{"compound": "TaN in the amorphous state", "system": "nonmagnetic calculation", "method": "r²SCAN", "remark": "not checked against measurements; a learned potential made the glass", "density [g/cm³]": 13.41, "density of states at the Fermi level [states/(eV atom)]": 0.26}
{"compound": "bulk solid W(C6H6)2", "system": "molecular crystal, space group Pa-3, 4 formula units per primitive cell, hypothetical packing copied from the Cr analogue", "method": "rev-vdW-DF2", "remark": "the crystal wasn't fully relaxed", "density [g/cm³]": 2.550, "lattice constant [Å]": 9.604, "lowest optical phonon wavenumber at Γ [cm-1]": 35}
{"compound": "Mg-doped wurtzite ZnO with Mg on 8.33% of cation sites", "system": "fully relaxed, single Zn44Mg4O48 SQS", "method": "r2SCAN+rVV10", "density [g/cm³]": 5.529, "effective polar phonon frequency (perpendicular to c) [cm-1]": 414, "effective polar phonon frequency (along c) [cm-1]": 389}
{"compound": "polar orthorhombic (Pca21) ZrO2 with Ge on 6.25% of the cation sites", "system": "stress-free, one quasi-random Zr30Ge2O64 cell", "method": "r2SCAN+rVV10", "density [g/cm³]": 5.990, "effective polar phonon frequency [cm-1]": 290}